DFT results

ZnSnN2 in R3m, #160, on the lattice of ZnGeN2
functional: DFT (PBEsol)
average nearest-neighbour interatomic distance: 1.930 Å
average nearest-neighbor distance at the 4-coordinate Sn site: 2.001 Å

Sc2GaAlSe6 in Cm, #8
functional: SevenNet-l3i5+D3(BJ) (machine-learned potential)
V/N: 22.7 Å3/atom